Calculated properties

DFT (PBEsol) predicts that ScAl2InO6 [Cm] has a mixing energy relative to ScAl3O6 and ScIn3O6 in the Cm structure of 34.80 meV per atom.

PW91 predicts that the (0 0 1) facet of Ti (titanium) [Fm-3m, cubic] (slab thickness = 6.2 Å) (remark: doubtful: it includes the strain energy of another functional's geometry) has an E_surf of 1.61 J m-2. Measurements on Ti (phase not stated) find a mean surface energy of 1.7 J/m² (high temperature, printed temperature unit doubtful).

optB88-vdW predicts that the (0 0 1) PtPb4 surface [Ccce, orthorhombic] (slab thickness = 6.7 Å) has an electron work function of 3.84 eV.

PBE+D3(BJ) predicts that As2Sb2Se3Te3 [Cm, monoclinic] has an average volume per atom of 26.6 Å³/atom.

MACE-MPA-0 (machine-learned potential) gives GaAl5 [C2/m, monoclinic] an average volume per atom of 16.7 Å³/atom.

DFT (LDA) predicts that the (1 1 0) LiIrGa2 surface [Fm-3m, cubic] (slab thickness = 6.4 Å) has an electron work function of 4.43 eV.

DFT (PBE) predicts that a neutral missing Si atom (site 9 of 10) in GeCSi10 [P1, triclinic] (simulation box of 36 atoms) has a calculated occupied-unoccupied gap of 0.000 eV.

PET-OMat-S (machine-learned potential) gives ZnIn2Te3Se [Cm, monoclinic] a Voigt–Reuss–Hill shear modulus of 14.61 GPa, an isotropic Young's modulus in the Voigt–Reuss–Hill (VRH) scheme of 36.71 GPa, a maximum phonon frequency at Γ (simulation cell) of 182.2 1/cm, a mixing energy relative to ZnIn2Se4 and ZnIn2Te4 in the I-42m structure of 5.733 meV per atom, a Poisson's ratio (Voigt–Reuss–Hill average) of 0.256 and a vL (polycrystal) of 2.894 km s⁻¹.